According to HSE06, a potassium interstitial defect (K$_{i}$) in cubic GaAs has a distance from the K atom to its nearest neighbour, Ga (charge +1) of 2.69 Å.